According to DFT (r2SCAN), TaCu2Al (P4/mmm) (on the lattice of TaRh2Al) (remark: without LO-TO splitting) has a top optical phonon of 268 cm⁻¹.
According to MACE-MPA-0 (machine-learned potential), Sn4GeTe5 (R-3m) (remark: without LO-TO splitting) has a top optical phonon of 139 cm⁻¹.